Fe5Si7 (space group I4mm) by TASK => magnetization M 0.45 Bohr magnetons per atom
CoNi5O8 (space group F-43m) by r²SCAN => E_form -1.10 eV/atom
Cs4PtO4 (space group C2/m) by TPSS => density of states within about 0.2 eV of the Fermi energy 1.288 states/eV per atom
YCo2NiGa4 (space group R-3m), -0.5% uniaxial strain along [0001] by HISS => mean atomic volume 14.6 Å³/atom